First-principles data

MACE-MPA-0 (machine-learned potential) gives an Au-on-Cu substitution (5-fold site) in Sr2MgCu3As4 [C222, no. 21] (1 out of 9) a substitution energy E_sub of 0.2 eV.

hybrid DFT (HSE06) gives Ga substituting for Co (6-fold site) in Zr4Co7Ge6 [Im-3m] (1 in 14) a substitution energy E_sub of 2.0 eV.

r2SCAN+D3(BJ) gives neutral F in an interstitial position in Hf2ZrTiO8 [P-42m, no. 111] (24 atoms/cell) a cell spin magnetic moment of 1 μB and a largest local spin magnetic moment μ_spin of 0.114 μB.

PBE0 gives a Sb-on-Mg substitution in SrMg2H6 [P4/mmm, no. 123] (1 out of 8) a theoretical largest energy gap near the Fermi level of 1.915 eV, a theoretical energy of the lowest unoccupied state relative to the highest occupied state of 1.735 eV, a cell spin magnetic moment of 1 μB and a largest local spin magnetic moment μ_spin of 0.443 μB.

PBEsol+DMFT predicts that the (10-10) surface plane of Ba3MnSb2O6 [P-3m1, no. 164] (15.0 Å thick) has a largest paramagnetic-state d-shell local moment at long times of 4.672 μB and a maximum short-time (τ = 0) d-shell moment of 4.709 μB.

HISS predicts that VMoRu6 [Amm2, no. 38] has a theoretical bandgap of 0.0 eV.

DFT (r2SCAN) predicts that V4Au2CN [P-3m1, no. 164] has a lattice parameter a of 2.933 angstrom, a lattice constant c of 13.18 angstrom, a calculated density of 10.55 g cm⁻³, an average nearest-neighbor distance of 2.196 angstrom and a minimum interatomic distance of 1.979 angstrom.

DFT-PBEsol predicts that Ga4AlAsSb4 [Cm, no. 8] has a formation energy per atom of -0.2 eV atom⁻¹.

r2SCAN+SOC gives the (100) surface of WRhPt [Imm2] (6.8 Å film) a mean density of states in a window of roughly ±0.2 eV centred on EF of 0.906 states/eV per atom.

hybrid DFT (HSE06) predicts that the (001) surface plane of Fe4Pt3Pd2 [C2/m, no. 12] (7.7 Å thick) has a theoretical bandgap of 0.0 eV.

PET-OMat-S (machine-learned potential) predicts that Zn4Hg4SeSTe6 [Cm, no. 8] has a vt (polycrystal) of 1.585 km/s and a θD from the mean sound velocity of 168.0 K.

rMS-RPBEl gives a neutral F interstitial in Sn6GeSi5 [P3m1] (36-atom cell) a theoretical energy of the lowest unoccupied state relative to the highest occupied state of 0.000 eV.

hybrid DFT (HSE06) predicts that the (001) surface plane of Ta2W [I4/mmm, no. 139] (4.9 Å thick) has a theoretical bandgap of 0.0 eV.

DFT (r2SCAN) gives neutral N in an interstitial position in Pd3Ni [P4/mmm, no. 123] (32-atom simulation cell, Pd-rich chemical potentials) a ΔEf of 1.3 eV.

DFT (r2SCAN) gives a neutral Zn interstitial in Sr2ZnGa4Ge3 [P-4m2] (40-atom cell) a mean density of states in a window of roughly ±0.4 eV centred on EF of 0.296 states/eV per atom.

DFT-PBEsol predicts that ZnHgGe2P2As2 [P1, no. 1] has a Hg–neighbour distance averaged over the 4 closest atoms of 2.559 angstrom.

r2SCAN+rVV10 gives Pb3Sn2SSe4 [I4/mmm] a mean atomic volume of 28 A^3/atom.

DFT (LDA) predicts that the (010) surface of CaMg2S3 [Immm] (8.1 Å film) has an electron affinity of 2.5 eV.

PET-MAD-S 1.6 (machine-learned potential) predicts that the (110) surface plane of Y4CuIn [P21/m, no. 11] (8.3 Å thick) (remark: doubtful: the cells may differ in a second way, such as a distortion that only some of them made, so their differences needn't come from the stated change) has an E_surf of 1.1 J m-2.

HISS predicts that the (110) surface plane of Au7Ag2In2 [C2/m, no. 12] (18.6 Å thick) (remark: doubtful: it includes the strain energy of another functional's geometry) has an E_surf of 0.9 J m-2.

hybrid DFT (HSE06) predicts that a neutral missing Ru atom in K2RuBr6 [Fm-3m, no. 225] (36 atoms/cell) has a cell spin magnetic moment of 10 μB and a largest local spin magnetic moment μ_spin of 1.684 μB.

DFT-PBEsol gives Ti3MoNi2 [P4/mmm, no. 123] a mean density of states in a window of roughly ±0.4 eV centred on EF of 1.077 states/eV per atom.

Experiment gives undoped PbS (NaCl type, Fm-3m) a band gap of 0.42 eV (300 K, direct). hybrid DFT (HSE06) predicts that a Pd-on-Pb substitution in B1 lead sulphide (1 out of 16) has a theoretical largest energy gap near the Fermi level of 0.368 eV and a theoretical energy of the lowest unoccupied state relative to the highest occupied state of 0.000 eV.

optB88-vdW predicts that Hf2Zr2VSe10 [C2/m] (remark: doubtful: it includes the strain energy of another functional's geometry) has a formation energy per atom of -1.3 eV atom⁻¹.

MS-PBEl gives Ca2Pd2Bi [C2/c, no. 15] (remark: doubtful: it includes the strain energy of another functional's geometry) a formation energy per atom of -0.7 eV atom⁻¹.

hybrid DFT (HSE06) predicts that Ni6Co5Pt [Pm] (remark: doubtful: it includes the strain energy of another functional's geometry) has a formation energy per atom of -0.1 eV atom⁻¹.

vdW-DF2 gives a Ga-on-Al substitution in Ba2ZnAl [R3m, no. 160] (1 out of 7) a mean density of states in a window of roughly ±0.4 eV centred on EF of 1.165 states/eV per atom.

hybrid DFT (HSE06) gives LaRh2NiGa4 [R-3m, no. 166] a theoretical bandgap of 0.0 eV.

DFT-PBEsol predicts that a neutral Ge vacancy (6-fold site) in PdNi2Ge4 [R-3m] (28-atom cell) has a mean density of states in a window of roughly ±0.4 eV centred on EF of 0.377 states/eV per atom.

MS-B86bl predicts that a neutral missing Ba atom (next to 4 Pd and 8 Sn) in Ba2PdSn3 [Fmmm, no. 69] (24 atoms/cell) has a mean density of states in a window of roughly ±0.4 eV centred on EF of 0.560 states/eV per atom.

vdW-DF3-opt2 predicts that Al8C3N4 [R-3m, no. 166] has a mean density of states in a window of roughly ±0.4 eV centred on EF of 0.086 states/eV per atom.

DFT (r2SCAN) gives the (100) surface plane of Nb3Ru4Cu [I4/mmm, no. 139] (4.4 Å thick) an average nearest-neighbor distance of 2.500 angstrom, a vertical distance between the film's topmost and bottommost nuclei of 2.285 angstrom and a minimum interatomic distance of 2.446 angstrom.